Calculated properties

With GGA-PBEsol, we obtain for a neutral Fe-on-Ni antisite defect (FeNi) (next to 4 Fe, 6 Ni and 2 Pt) in Fe3Pt4Ni5 (P2/m) (24-atom simulation cell) a mean outward shift of the defect site's first shell of neighbours of 0.003 Å and a largest shift of a host atom of 0.010 Å.